1. Sr3Mg2Ag2P4 [P-3m1]: DFT (PBEsol) compression modulus 61 GPa
2. HfV6P4 [P-6m2]: MACE-MPA-0 (machine-learned potential) compression modulus 224 GPa
3. YAu4Mg2 [I4/mmm]: PET-OMAD-S (machine-learned potential) compression modulus 98 GPa
4. V3Ru4Zn [R-3m]: DFT (PBEsol) compression modulus 266 GPa
5. ordered HgS0.75Se0.25 [P-4m2]: Stillinger-Weber (force field) compression modulus 64 GPa
6. NiAs-type PtSn [P63/mmc]: r2SCAN meta-GGA compression modulus 146 GPa
7. WSb4 [C2/c]: DFT (PBEsol) compression modulus 74 GPa
8. MgHg2F6 [P-31m]: DFT (PBEsol) compression modulus 81 GPa